Ba2In2Mg3 [C2/m] by r²SCAN => Ba atomic magnetic moment μ(Ba) 0.03 Bohr magnetons
LaSi2Sr [Amm2] by r²SCAN => Sr atomic magnetic moment μ(Sr) 0.05 Bohr magnetons, La atomic magnetic moment μ(La) 0.13 Bohr magnetons
F9Rb3Zn2 [R-3c] by r²SCAN => Zn atomic magnetic moment μ(Zn) 0.25 Bohr magnetons
Sr4Sb2N [I4/mmm] by r²SCAN+rVV10 => N atomic magnetic moment μ(N) 0.34 Bohr magnetons